Simulation summary

According to DFT-r2SCAN, a Zn atom (bonded to 4 O; 3.82 Å from the defect) at an O vacancy holding one H (charge -1; as H on metal; the missing O was bonded to 2 Ga and 2 Zn; nearest metals Ga at 1.8 Å, Zn at 2.1 Å, Zn at 2.1 Å, Ga at 2.4 Å and Ga at 3.3 Å) in a-GaZnO (Ga:Zn = 2:1) (remark: such values missed their lab check; a learned potential made the glass; metals trap two of the electrons; includes a lasting rearrangement of the glass) has a QCC C_Q for Zn-67 of 9.0 MHz and a quadrupolar asymmetry of 0.50.

At the B3LYP-D4/C-PCM level, the second transition state in the aqueous cleavage of the Si-O bond of Si(SiH3)3-OH (a cluster model of silicon) by water (3 further explicit waters, in pure water, associative path; at this point: Si-O breaks and 2 H transfers) shows a length of the Si–O bond to the leaving group of 1.835 angstrom and a magnitude of the imaginary vibrational frequency of 575 cm^-1.

At the r2SCAN+rVV10 level, the band of the bend of OH bonded to Al and Zn (the lower in wavenumber of 2 such; one mode per cell) at the reacting site after the step O-AlCl2* + H2O → O-AlCl(OH)* + HCl (earlier: AlCl3 monomer binds at O-H and loses Cl as HCl) on amorphous InGaZnO4 with 6.9 OH per nm² (1.2 nm² cell) (remark: not checked against measurements; one small patch, and a learned potential made the glass; noisy force constants; the product may have lower forms) shows an IR band intensity per simulation cell (electric field along the surface normal) of 0.8 km/mol.

According to r2SCAN+rVV10, GaN(10-10), with one NH2 on each top Ga and one H on each top N, after adsorbing 4.1 HCl per nm² (0.99 nm² cell) has a mean net atomic charge (Bader) of added H with 1 N neighbors of 0.47 e and a d(H-N), mean for added H bonded to 1 N of 1.042 angstrom.

At the CCSD(T)//ωB97X-D3(BJ) level, the gas-phase dissociation TaMeCl4 → TaMeCl3 + Cl (remark: not checked against measurements) shows a dissociation energy at 0 K of 3.84 eV.

According to HSE06 on r2SCAN+rVV10 geometries, wurtzite-type GaN with zinc substituted on 25% and molybdenum on 8.33% of the cation sites (zero external stress, single Ga32Zn12Mo4N48 SQS cell, concerted ferroelectric switching via layered hexagonal geometry) (remark: not checked against measurements; an electronic state is unsure; a structure has almost no gap, so the k-mesh may be too coarse; a structure wasn't relaxed in its final electronic state) has an activation barrier for ferroelectric switching of 334.3 meV per formula unit.

At the ωB97M-V with measured sublimation enthalpies level, the reaction Mo((CH3)3CN)2Cl2(g) + SiH4(g) → Mo(s) + 2 CH3C(CH2)CH3(g) + SiCl2(g) + 3 H2(g) + N2(g) (remark: this method missed its lab check) shows an enthalpy of reaction at 298 K of 0.65 eV.

At the ωB97M-V/SMD//B3LYP-D4 level, the rupture of the Si–N linkage of Si(OH)2F–NHSiH3 (a molecular model of silicon nitride) by H3PO4 and H3O⁺ acting together in water (1 M pre-complexed etchant, +3 explicit H2O, associative route) (remark: this method missed its lab check; the change with temperature is unreliable; ωB97M-V's Si-N barriers are far below those from measured etch rates) shows a Gibbs free energy of activation ΔG‡ at 80 °C for the greatest climb from the reactants or any previously reached minimum of 39.7 kJ mol⁻¹, a log10(k_Eyring/s⁻¹) per bond at 80 °C with 1 mol/L pre-associated etchant of 7.0, a Gibbs free energy of activation ΔG‡ at 160 °C for the greatest climb from the reactants or any previously reached minimum of 56.4 kJ mol⁻¹ and a log10(k_Eyring/s⁻¹) per bond at 160 °C with 1 mol/L pre-associated etchant of 6.1.